DFT results

ωB97X-D3(BJ) gives the gas-phase silylation NbH3Cp2 + SiH4 → NbH2(SiH3)Cp2 + H2 a d(Nb-H) for the reacting bond of reactant 1 of 1.74 angstrom, a Mayer bond order of the first reactant's reacting niobium–hydrogen bond of 0.85, a Hirshfeld charge q_Nb in reactant 1 of 0.41 e, a second reactant's reacting H–Si bond length of 1.48 angstrom and a Mayer bond order of the second reactant's reacting hydrogen–silicon bond of 0.96.

ωB97X-D3(BJ) gives the transition state of the gas-phase ligand exchange NbH3Cp2 + Zn(C2H5)2 → NbH2(C2H5)Cp2 + ZnH(C2H5) (singlet path) a d(Nb–H) of the breaking bond of 1.80 angstrom, a Nb–H Mayer BO (bond being broken) of 0.65, a d(Zn–C) of the breaking bond of 2.05 angstrom, a Zn–C Mayer BO (bond being broken) of 0.80, a d(Nb–C) of the forming bond of 3.09 angstrom and a Mayer bond order of the incipient Nb···C bond of 0.16.

ωB97X-D3(BJ) gives the metathesis reaction NbBr5 + SiH2Cl2 → NbHBr4 + SiHBrCl2 in the gas phase a r_Nb–H (new bond in product 1) of 1.69 angstrom, a Mayer bond order between the newly bonded Nb and H atoms in the first product of 0.94, a Nb Hirshfeld charge (first product) of 0.59 e, a length of the newly formed Si–Br bond in the second product of 2.19 angstrom, a second-product Mayer bond order for the newly created Si–Br bond of 1.21 and a charge on the silicon centre in the second product by Hirshfeld partitioning of 0.33 e.